PBE run on PbGe3 [P-4m2] finished: bulk modulus B = 44 GPa
PBEsol run on ZnNi2C [Fm-3m] (remark: doubtful: the cell is unstable against strain in DFT) finished: elastic constant C11 = 214.6 GPa, elastic constant C12 = 201.0 GPa, elastic constant C44 = -232.2 GPa
Stillinger-Weber (force field) run on Cd4SSe2Te [Pmm2], uniaxial strain ∥ [010]: +2% finished: E_strain = 2.448 meV per atom, tension-positive uniaxial stress = 1.390 GPa
HSE06@PBE run on NbTaO5 [Pm], external pressure of 8 GPa finished: computed bandgap = 4.52 eV